Computed values

With r²SCAN, we obtain for a (10-11)-oriented film of Ti3In2 (around 8 Å thick, {411} surface in the parent cubic setting, substitutional Tl on the outermost In sites) (remark: doubtful) a work function of 4.21 eV.

With LDA, we obtain for a (001) slab of CoCu3Sn6 (P21/c, #14) (slab thickness = 9.1 Å) a work function of 4.23 eV.

With rVV10, we obtain for a (110) slab of MoPt2SiGe2 (Pmc21, #26) (slab thickness = 9.9 Å) a work function of 4.84 eV.

Calculations on a (110) slab of Sc4AuGa3 (P4/mmm, #123) (slab thickness = 11.8 Å) with SOGGA yield a work function of 3.93 eV.

With PBEsol, we obtain for a (10-10) slab of Hf2TlC MAX phase (slab thickness = 8.6 Å) a work function of 3.71 eV.

Calculations on a (100) slab of WRhPt (Imm2, #44) (slab thickness = 4.1 Å) with PBEsol yield a work function of 4.74 eV.

Calculations on a (101) slab of La5YAg4 (P4/mmm, #123) (slab thickness = 11.0 Å) with HISS yield a work function of 3.30 eV.

Calculations on the (010) surface of NbW2Mo (Immm) (9.0 Å film) with r²SCAN yield a work function of 4.59 eV.